Relaxed structures from a DFT study of the gas-phase ligand exchange Ti(CH3CH(CH3)O)4 + Al(CH3)3 → Ti(CH3CH(CH3)O)3(CH3) + Al(CH3CH(CH3)O)(CH3)2

They can include metastable forms and fragments. Learned potentials proposed many of the starting structures.

A free molecule (10 C, 24 H, 3 O and 1 Ti atoms, singlet), relaxed in ωB97X-D3(BJ):
38
pbc="F F F"
Ti -0.247 -0.269 -1.162
C -0.662 -0.729 -3.144
H -1.343 0.026 -3.573
H 0.271 -0.743 -3.733
H -1.141 -1.72 -3.21
C 1.466 -1.814 1.74
H 0.623 -1.192 2.084
H 1.687 -2.561 2.519
H 2.349 -1.168 1.619
C 1.113 -2.49 0.419
H 1.975 -3.098 0.087
C -0.115 -3.386 0.53
H -0.99 -2.792 0.842
H -0.342 -3.847 -0.444
H 0.049 -4.188 1.266
O 0.905 -1.501 -0.573
C -2.927 1.791 -0.079
H -3.341 1.678 -1.093
H -1.984 2.355 -0.153
H -3.641 2.371 0.526
C -2.673 0.423 0.544
H -3.626 -0.135 0.591
C -2.088 0.519 1.949
H -2.771 1.057 2.626
H -1.91 -0.486 2.362
H -1.128 1.06 1.922
O -1.799 -0.33 -0.278
C 2.874 1.415 -1.216
H 3.766 2.007 -0.955
H 2.955 0.424 -0.742
H 2.857 1.275 -2.307
C 1.602 2.116 -0.751
H 1.528 3.099 -1.252
C 1.568 2.328 0.759
H 1.627 1.357 1.278
H 0.634 2.827 1.057
H 2.415 2.95 1.09
O 0.465 1.37 -1.146

The products' complex (1 Al, 15 C, 37 H, 4 O and 1 Ti atoms, singlet), relaxed in ωB97X-D3(BJ):
58
pbc="F F F"
Ti -0.301 0.153 0.356
C -4.077 0.908 0.01
H -3.608 1.774 -0.48
H -4.04 1.067 1.099
H -5.133 0.86 -0.3
C -3.348 -0.379 -0.36
H -3.403 -0.514 -1.458
C -3.952 -1.609 0.311
H -3.382 -2.511 0.043
H -4.998 -1.751 -0.005
H -3.931 -1.495 1.406
O -1.991 -0.269 -0.008
C -0.013 -2.374 3.641
H 0.648 -1.753 4.267
H -0.633 -3.001 4.301
H 0.616 -3.034 3.023
C -0.884 -1.489 2.757
H -1.532 -2.13 2.131
C -1.765 -0.541 3.564
H -1.141 0.125 4.181
H -2.443 -1.102 4.227
H -2.371 0.082 2.889
O -0.043 -0.739 1.895
C -1.236 0.771 -3.129
H -0.488 1.498 -3.48
H -1.8 1.227 -2.301
H -1.936 0.562 -3.953
C -0.555 -0.511 -2.665
H -1.32 -1.224 -2.316
C 0.269 -1.168 -3.764
H 1.038 -0.476 -4.144
H -0.377 -1.452 -4.61
H 0.771 -2.071 -3.388
O 0.286 -0.232 -1.541
C 3.541 1.961 0.899
H 4.191 1.616 0.078
H 2.993 2.851 0.554
H 4.187 2.249 1.743
C 2.573 0.861 1.315
H 1.943 1.226 2.144
C 3.277 -0.414 1.761
H 3.921 -0.803 0.957
H 3.903 -0.219 2.646
H 2.53 -1.178 2.019
O 1.693 0.571 0.228
Al 2.035 0.345 -1.543
C 2.207 2.046 -2.509
H 1.467 2.791 -2.164
H 3.206 2.495 -2.369
H 2.068 1.932 -3.599
C 3.338 -1.081 -1.891
H 3.421 -1.313 -2.967
H 3.081 -2.019 -1.371
H 4.351 -0.793 -1.557
C -0.668 2.144 0.816
H -0.733 2.68 -0.148
H -1.613 2.279 1.361
H 0.16 2.576 1.399

The reactants' complex (1 Al, 15 C, 37 H, 4 O and 1 Ti atoms, singlet), relaxed in ωB97X-D3(BJ):
58
pbc="F F F"
Ti 0.071 -0.294 -0.058
C -0.654 -2.786 2.443
H -1.546 -2.263 2.066
H -0.422 -3.621 1.763
H -0.89 -3.202 3.435
C 0.528 -1.827 2.528
H 0.272 -0.997 3.21
C 1.806 -2.495 3.016
H 1.666 -2.904 4.029
H 2.631 -1.767 3.044
H 2.09 -3.318 2.341
O 0.773 -1.262 1.247
C -1.514 -3.308 -1.453
H -1.935 -3 -0.484
H -1.585 -4.404 -1.532
H -2.125 -2.857 -2.252
C -0.066 -2.849 -1.577
H 0.53 -3.297 -0.759
C 0.558 -3.222 -2.915
H 0.546 -4.314 -3.057
H 1.603 -2.879 -2.967
H -0.003 -2.756 -3.74
O -0.012 -1.436 -1.423
C 0.289 1.505 -2.935
H -0.458 2.204 -2.533
H -0.158 0.502 -3.009
H 0.564 1.837 -3.948
C 1.521 1.483 -2.042
H 1.947 2.499 -1.996
C 2.601 0.516 -2.499
H 2.205 -0.51 -2.535
H 3.455 0.547 -1.807
H 2.956 0.789 -3.505
O 1.141 1.159 -0.681
C -3.34 0.343 1.917
H -3.804 -0.585 1.545
H -2.642 0.086 2.729
H -4.13 0.988 2.331
C -2.605 1.054 0.788
H -2.118 1.961 1.186
C -3.516 1.441 -0.369
H -3.999 0.546 -0.793
H -4.298 2.138 -0.03
H -2.935 1.934 -1.164
O -1.582 0.201 0.3
Al 1.248 2.602 0.572
C -0.044 3.927 -0.136
H 0.275 4.363 -1.1
H -1.054 3.507 -0.293
H -0.163 4.775 0.562
C 3.153 3.126 0.57
H 3.815 2.265 0.775
H 3.356 3.872 1.359
H 3.492 3.579 -0.378
C 0.694 1.696 2.258
H 0.576 2.529 2.978
H -0.253 1.135 2.313
H 1.49 1.048 2.659
